Calculations on Mn2CoIn (space group Imm2) with DFT-r2SCAN (remark: metallic, and in good metals electrons carry most of the heat) yield an electronic thermal conductivity at 300 K from the Wiedemann–Franz law (PBEsol) of 7.5 W/m·K, a B/G ratio of 1.65, a speed of sound (longitudinal) of 4.80 km s⁻¹, a shear-wave speed cs of 2.78 km s⁻¹, a vm of 3.08 km s⁻¹, a Debye temperature of 371 K and a κL,min of 0.94 W/m·K.

Calculations on Ni5Pt2Sb (space group Fmmm, No. 69) with DFT-r2SCAN yield a Ni-site μ_spin magnitude (incl. SOC) of 0.51 Bohr magnetons, a Pt-site μ_spin magnitude (incl. SOC) of 0.19 Bohr magnetons and a total spin mag. moment incl. SO coupling of 2.70 μB per formula unit.

Calculations on Y2NiPt (space group Pmn21, No. 31) with DFT-r2SCAN yield an average Y Bader charge of 1.63 e, an average Ni Bader charge of -1.21 e and an average Pt Bader charge of -2.04 e.

Calculations on NaLiMoBr6 (space group P-31c) with r²SCAN+U+rVV10 yield a computed energy band gap of 0.32 eV.

With DFT-r2SCAN, we obtain for Sc4ZrCo5 (space group P4/mmm) a plasma frequency of 4.19 eV, a r.m.s. Fermi speed of 5.43 ×10⁵ m/s, a bulk resistivity × electron mean free path of 16.1 ×10⁻¹⁶ Ω m², an ωp,min of 3.79 eV, a maximum plasma frequency of 4.38 eV and a product of resistivity and electron mean free path along the most favourable axis of 14.7 ×10⁻¹⁶ Ω m².

With DFT-r2SCAN, we obtain for TiMnCo2Ir2In2 (space group P-4m2) a shear modulus G of 67.8 GPa, a modulus of elasticity of 180 GPa, a Poisson ratio of 0.33, a density ρ of 11.7 g cm⁻³, a bulk modulus B of 172 GPa and an elastic anisotropy (universal index) of 1.5.

Calculations on Sn4SBr6 (space group C2/m, No. 12) with r²SCAN+rVV10 yield an occupied Br 4p band center relative to the valence band maximum of -2.55 eV.

Calculations on La3Ir2B2N3 (space group I4/mmm, No. 139) with DFT-r2SCAN yield a reflectance (λ = 450 nm) of 35 %, a reflectance (λ = 550 nm) of 34 %, a reflectance (λ = 633 nm) of 38 % and a reflectance (λ = 650 nm) of 38 %.

Calculations on K3Ag2PbCl9 (space group P-3m1, No. 164) with r²SCAN+rVV10 yield a distance between the nearest silver and chlorine atoms of 2.56 Å, a distance between the nearest lead and chlorine atoms of 2.67 Å and a distance between the nearest potassium and chlorine atoms of 3.32 Å.

With DFT-r2SCAN, we obtain for ScMn2Co9 (space group R-3m) a nearest-neighbour spacing d(Co–Co) of 2.33 Å, a distance between the nearest manganese and cobalt atoms of 2.71 Å and a distance between the nearest scandium and cobalt atoms of 2.74 Å.

Calculations on AsClF2 (space group Ama2, No. 40) with DFT-HSE06 yield a computed min. direct gap of 5.59 eV and a computed Eg (with SOC) of 5.58 eV.

Calculations on LaPd2Au4 (space group I4/mmm, No. 139) with DFT-r2SCAN yield a L* of 77, a color coordinate a* of 3, a b* coordinate in CIELAB colour space of 4 and a chroma in the CIE L*a*b* colour space of 5.